First-principles data

- interstitial O near the interface of amorphous Al2O3 on amorphous InGaZn4O7, 4.4 Å into the amorphous Al2O3 from interface 1, bonded to 3 Al at charge +2, bonded to 4 Al at charge -2: HSE06 (remark: one site in one model; the defect moves or rebonds away from this site; its depth differs with its charge; this method missed its lab check) Hubbard U of the defect level, U_eff, with q = 0 as the middle charge state 1.54 eV
- near-interface indium vacancy at the Al<sub>2</sub>O<sub>3</sub>/In<sub>0.5</sub>Ga<sub>0.5</sub>As(001) interface with cation termination, 0.3 Å into the In0.5Ga0.5As from interface 2, the lower cation-terminated (001) face of In0.5Ga0.5As against Al2O3, at a site bonded to 2 As + 3 O: TASK (remark: one site in one model; the defect moves or rebonds away from this site; includes a wider rearrangement of the stack; not converged with the cell's size; the same calculation in HSE06 missed its lab check) Hubbard U of the defect level, U_eff, with q = +1 as the middle charge state 1.96 eV, Hubbard U of the defect level, U_eff, with q = 0 as the middle charge state -1.18 eV
- O vacancy near the interface between amorphous Al<sub>2</sub>O<sub>3</sub> and monolayer MoS<sub>2</sub>, Al<sub>2</sub>O<sub>3</sub> on top, 3.7 Å into the amorphous Al2O3 from interface 1, at a site bonded to 3 Al: TASK (remark: one site in one model; includes a wider rearrangement of the stack; the defect moves or rebonds away from this site; not converged with the cell's size; a lower structure may be missing; the same calculation in HSE06 missed its lab check) Hubbard U of the defect level, U_eff, with q = +1 as the middle charge state -2.32 eV
- N on O's site in amorphous Ga-Zn oxide (Ga:Zn = 1:1), at an O site originally bonded to Ga at 1.85 Å, Ga at 1.86 Å, Ga at 1.87 Å: DD-PBE0 (remark: a learned potential made the glass; not checked against measurements, and a related check on crystals missed; a single hole may be bound too weakly; one site in one model) effective electron–electron correlation energy U 0.31 eV
- O interstitial close to the Si(001)/HfO<sub>2</sub> interface, 0.9 Å into the Si from interface 2, the lower (001) face of Si against HfO2, bonded to 2 Si at charge 0, bonded to 2 Si at charge -2: HISS (remark: one site in one model; its rebonding leaves an atom further out short of a bond; the defect moves or rebonds away from this site; the same calculation in HSE06 missed its lab check) Hubbard U of the defect level, U_eff, with q = -1 as the middle charge state -4.49 eV
- interstitial O near the interface of amorphous ZrO2 on amorphous Al2O3, 5.1 Å into the amorphous Al2O3 from interface 2, bonded to 2 O at charge +2, bonded to 3 Al at charge -2: HSE06 (remark: one site in one model; the defect moves or rebonds away from this site; its depth differs with its charge; this method missed its lab check) Hubbard U of the defect level, U_eff, with q = +1 as the middle charge state -0.25 eV, Hubbard U of the defect level, U_eff, with q = 0 as the middle charge state 1.25 eV
- interstitial C near the interface of SiO2 on the polar faces of 4H-SiC (model 3), 5.0 Å into the amorphous SiO2 from interface 2, the C face, (000-1), of 4H-SiC against SiO2, bonded to 1 O + 1 Si at charge +2, bonded to 1 O + 2 Si at charge -2: HSE06 (remark: one site in one model; includes a wider rearrangement of the stack; the defect moves or rebonds away from this site; this method missed its lab check) Hubbard U of the defect level, U_eff, with q = -1 as the middle charge state 0.94 eV
- interstitial H in the near-interface region of the Al<sub>2</sub>O<sub>3</sub>/Al<sub>0.25</sub>Ga<sub>0.75</sub>N(0001) system, 5.0 Å into the Al0.25Ga0.75N from interface 2, the N face, (000-1), of Al0.25Ga0.75N against Al2O3, bonded to 1 N at charge +1, bonded to 2 Al + 1 Ga at charge -1: HSE06 (remark: one site in one model; this method missed its lab check) Hubbard U of the defect level, U_eff, with q = 0 as the middle charge state -2.52 eV
- amorphous indium gallium zinc oxide (In:Ga:Zn = 10:1:1 in atomic ratio) with interstitial oxygen, at a site where it rests at charge 0 as a peroxide ion, with O bonded to In at 2.23 Å, In at 2.25 Å, and O bonded to Zn at 1.97 Å, In at 2.26 Å, In at 2.41 Å: HSE06 (remark: a learned potential made the glass; not checked against measurements, and a related check on crystals missed; a single hole may be bound too weakly; one site in one model) effective electron–electron correlation energy U -0.53 eV
- N on O's site near the interface of Al2O3 on GaN(0001), 1.1 Å into the amorphous Al2O3 from interface 1, the Ga face, (0001), of GaN against Al2O3, at a site bonded to 2 Al + 1 Ga: HISS (remark: one site in one model; includes a wider rearrangement of the stack; not converged with the cell's size; its depth differs with its charge; the same calculation in HSE06 missed its lab check) Hubbard U of the defect level, U_eff, with q = +3 as the middle charge state 0.24 eV, Hubbard U of the defect level, U_eff, with q = +2 as the middle charge state 1.10 eV
- interstitial H near the interface of pseudomorphic Si on Si0.75Ge0.25(001), 2.7 Å into the Si0.75Ge0.25 from interface 1, bonded to 2 Si at charge +1, bonded to 1 Si at charge -1: TASK (remark: one site in one model; the same calculation in HSE06 missed its lab check) Hubbard U of the defect level, U_eff, with q = 0 as the middle charge state -0.14 eV
- oxygen interstitial close to the amorphous HfO<sub>2</sub>/amorphous InGaZn<sub>4</sub>O<sub>7</sub> interface, 0.3 Å into the amorphous HfO2 from interface 2, bonded to 1 O at charge +2, bonded to 1 Hf + 1 In + 1 Zn at charge -2: TASK (remark: one site in one model; includes a wider rearrangement of the stack; the defect moves or rebonds away from this site; not converged with the cell's size; the same calculation in HSE06 missed its lab check) Hubbard U of the defect level, U_eff, with q = -1 as the middle charge state -0.40 eV
- oxygen vacancy (V_O) in the vicinity of the β-Ga<sub>2</sub>O<sub>3</sub>(-201)/amorphous SiO<sub>2</sub> interface, 1.0 Å into the β-Ga2O3 from interface 1, at a site bonded to 3 Ga + 1 Si: HSE06 (remark: one site in one model; not converged with the cell's size; this method missed its lab check) Hubbard U of the defect level, U_eff, with q = +1 as the middle charge state -0.51 eV
- P on In's site near the interface of Al2O3 on In-terminated InP(001), 8.6 Å into the InP from interface 2, the lower cation-terminated (001) face of InP against Al2O3, at a site bonded to 4 P: r2SCAN (remark: one site in one model; the same calculation in HSE06 missed its lab check) Hubbard U of the defect level, U_eff, with q = +1 as the middle charge state 0.19 eV, Hubbard U of the defect level, U_eff, with q = 0 as the middle charge state 0.58 eV
- vacant O site near the boundary between non-crystalline La<sub>2</sub>O<sub>3</sub> and non-crystalline HfO<sub>2</sub>, 0.5 Å into the amorphous La2O3 from interface 1, at a site bonded to 1 Hf + 3 La: HISS (remark: one site in one model; a lower structure may be missing; the same calculation in HSE06 missed its lab check) Hubbard U of the defect level, U_eff, with q = +1 as the middle charge state 0.39 eV
- interstitial H near the interface of amorphous Al2O3 on SnO(001), 5.3 Å into the SnO from interface 2, bonded to 1 O at charge +1, bonded to 2 Sn at charge -1: HSE06+D3(BJ) (remark: one site in one model; this method missed its lab check) Hubbard U of the defect level, U_eff, with q = 0 as the middle charge state -0.61 eV